Compound, Symmetry, Case, Theory, Remark, Result
Sn₂CoLa₆, "Amm2, #38", -, r2SCAN meta-GGA, -, shear modulus 23 GPa; Young's modulus 59 GPa
Rh₄Mg₃As, "Im-3m, #229", H at an interstitial site (Hᵢ), r2SCAN meta-GGA, -, binding energy of one added H atom -0.14 eV; volume that one added H atom takes up 5.6 Å³; change of the cell's net moment with one H atom added 0.00 μB
ordered Ga₀.₂₅Al₀.₇₅P, "P-43m, #215", substitutional Cu on the Al site (Cu_Al), "the study of a defect (r²SCAN, against HSE06's band edges, with one trapped carrier's self-interaction removed)", -, "defect's formation energy in mid-gap, under the growth that favours it 1.48 eV"
Hf₄ScN₅, "R-3m, #166", -, DFT (PBEsol), -, shear modulus 171 GPa; Young's modulus 423 GPa
Ca4ZnO5, R-3m, -, "the study of doping limits (r²SCAN, against HSE06's band edges)", -, p-type doping limit above the valence-band top 0.94 eV; n-type doping limit below the conduction-band bottom 1.106 eV
Mo₂NbB₄, "Immm, #71", -, r2SCAN meta-GGA, -, elongation of the equilibrium shape 1.06; flatness of the equilibrium shape 1.07; share of the equilibrium shape on its main form of face 64 %; mean surface energy of the equilibrium shape 2.47 J/m²; formation energy of a 5 nm particle -0.418 eV per atom; sphericity of the equilibrium shape 0.90
CrMn₃S₆ (11-26), "R-3, #148", -, r2SCAN meta-GGA, -, adsorption energy of whole H2 in r2SCAN -0.14 eV
Ta2Nb3B6, Cmmm, (081) surface, r2SCAN meta-GGA, -, surface energy 3.19 J/m²
Sc3InO2, Pmmn, -, r²SCAN+rVV10, -, shear modulus 32 GPa; Young's modulus 85 GPa
Al₂Ca₄Si₂O₁₁, "C2, #5", -, r²SCAN+rVV10, -, density 3.65 g/cm³; energy above competing phases 22 meV/atom; cohesive energy 6.37 eV/atom
SnZrTe₄, "Cmc2₁, #36", -, r²SCAN+rVV10, -, formation energy -0.64 eV per atom
tricalcium aluminate (01-12), "R-3m, #166", -, r2SCAN meta-GGA, a learned potential puts a cut that couldn't be used 0.13 J/m² lower; the crystal distorts in a learned potential, semilocal ionisation energy 4.03 eV; semilocal electron affinity 0.23 eV
Pt₂BiO₄, "I4₁/a, #88", -, r2SCAN meta-GGA, -, density 12.34 g/cm³; energy above competing phases -13 meV/atom; cohesive energy 4.44 eV/atom; states at Fermi level 0.31 per eV per atom
Sn₃Zn₂O₈, "P6₃mc, #186", -, "HSE06 with spin-orbit coupling where it matters, at 300 K", -, density-of-states mass of the electrons in HSE06 0.27 mₑ
CoFe₂Lu (01-12), "R-3m, #166", -, r2SCAN meta-GGA, -, work function 3.79 eV
MnGa₃N₂₀O₅₆ (0 0 1), "P1, #1", -, r²SCAN+rVV10, perhaps lowered by a distortion, surface energy 0.24 J/m²